Computed values

* F4 Li1 Ti1 (Cmmm): r2SCAN+U energy above hull 0.0 meV/atom, density 3.26 g/cm³